Q: What does MACE-MPA-0+D3(BJ) (machine-learned potential) give for a sheet of PH4I [P4/nmm] (3 layers)?
A: The cleavage energy E_cl is 0.54 J/m2.

Task: estimate the r2SCAN+D4 result for a sheet of CuAsF5 [C2/c] (2 layers) (remark: not the ground state).
Answer: cleavage energy E_cl 0.39 J/m2

Q: What does HSE06+D3 give for a freestanding sheet of WMo2S4Te2 [Cm, no. 8] (1L nanosheet)?
A: The cleavage energy E_cl is 0.36 J/m2.

Task: estimate the HSE06+D3 result for a freestanding sheet of ordered Hf0.5Zr0.25Ti0.25S2 [Pm, no. 6] (1L nanosheet).
Answer: cleavage energy E_cl 0.25 J/m2